DFT results

Calculations on B diffusion along the Σ19 (116)[1-10] symmetric tilt grain boundary in bcc Mo with RPBE (remark: the same calculation in r2SCAN missed its lab check) yield an energy change on segregation from the lowest-energy site in bulk Mo (negative if energetically favourable) of -3.10 eV.